Calculated properties

r2SCAN-D4//PBE0-D3(BJ) gives the gas-phase reaction SiMe2(OMe)2 → SiMe(OMe)2 + Me a BDE_298 of 369.4 kJ mol⁻¹.